| Compound | Space group | Functional | Enthalpy of formation [eV atom⁻¹] | measured |
|---|---|---|---|---|
| Zr$_{2}$Ni$_{5}$Rh | Pbam | r2SCAN meta-GGA | -0.5 | - |
| Cs$_{2}$CoPdO$_{4}$ | C2/m | r2SCAN+U+rVV10 | -1.2 | - |
| monoclinic Tl2RuF6 | C2/m | r2SCAN meta-GGA | -2.1 | - |
| NbMoZn$_{4}$ | F-43m | r2SCAN meta-GGA | -0.2 | - |
| C$_{10}$H$_{18}$N$_{8}$S$_{2}$ | C2/c | r2SCAN+rVV10 | 0.0 | - |
| LaMgPt$_{2}$Al$_{2}$ | P-3m1 | r2SCAN meta-GGA | -1.0 | - |
| Cs6AuH3F2 | C2/m | r2SCAN+rVV10 | -1.1 | - |
| CaTe | P6$_{3}$/mmc | r2SCAN+rVV10 | -1.9 | CaTe (NaCl type, Fm-3m): formation enthalpy = -65 kcal/mol (298 K) |
| Ti$_{8}$TaNb$_{2}$ | C2/m | r2SCAN meta-GGA | 0.1 | - |
| RbNi(SeO$_{4}$)$_{2}$ | R-3 | r2SCAN+U | -1.0 | - |
| Hf$_{3}$FeCo$_{8}$ | R3m | r2SCAN meta-GGA | -0.2 | - |
| PdAu2In3 | Cmmm | r2SCAN meta-GGA | -0.3 | - |